Calculated properties

wurtzite GaN [P63mc], interstitial Ag, charge +2, spin 1/2, about Cs symmetry, nucleus: Ga with 4 N at 1.85 to 2.11 Å, 1 Ag at 2.35 Å and 3 Ga at 2.58 to 2.67 Å, part of the defect, 3.54 Å from the atom with the most spin / r2SCAN on HSE06 geometries / C_Q(⁶⁹Ga): -39.8 MHz / Voronoi spin population of the atom: 0.001 electrons